DFT results

r²SCAN+D4 predicts that Cs₄Si₂AsP₃ (Cm, #8) (remark: doubtful: it includes the strain energy of another functional's geometry) has an energy of mixing ΔE_mix (reference states: Cs₂SiP₂ and Cs₂SiAs₂, both in space group Ibam) of 1.029 meV per atom.